Within MACE-MPA-0 (machine-learned potential), CaNiSi2 (P63/mmc) is found to have a G_VRH of 49.18 GPa, a polycrystalline Young's modulus (Hill) of 125.3 GPa, an elastic tensor component C11 of 204.5 GPa, an elastic tensor component C12 of 94.80 GPa, an elastic tensor component C13 of 45.81 GPa and an elastic tensor component C33 of 110.0 GPa.
Within PET-MAD-S 1.6 (machine-learned potential), Sr4SnSe5 (R-3m) is found to have a G_VRH of 29.73 GPa, a polycrystalline Young's modulus (Hill) of 73.23 GPa, an elastic tensor component C11 of 81.91 GPa, an elastic tensor component C12 of 22.84 GPa, an elastic tensor component C13 of 30.83 GPa and an elastic tensor component C33 of 76.74 GPa.